one-shot HSE06 on r2SCAN+rVV10 orbitals and geometries predicts that an m-Hf0.5Zr0.5O2 (001) slab in vacuum (P21/c, 6 cation layers) (Hf and Zr in alternate planes, with 3 H2O taken up on each face per 27 Å² cell) (remark: this method missed its lab check; some molecules are loosely bound and turn easily; sensitive to the arrangement of H; the k-mesh can miss a band edge) has an ionisation energy (from the bulk band edge, face with the higher vacuum level) of 7.85 eV.